{"formula": "CsRbOsO2F4", "sg": "Cm", "xc": "DFT-r2SCAN", "mean distance from Rb to its 12 nearest neighbours [Å]": 3.118, "mean distance from Cs to its 12 nearest neighbours [Å]": 3.125}